{"compound": "Fe3Co4Sn2", "space_group": "P-3m1", "system": "cell parameters taken from Fe3Co4Ge2", "method": "PBEsol", "N(E) within ~0.2 eV of EF [states/eV per atom]": 0.967, "spin polarization near the Fermi level [%]": -58.26, "highest spin moment of any atom [μ_B]": 2.693}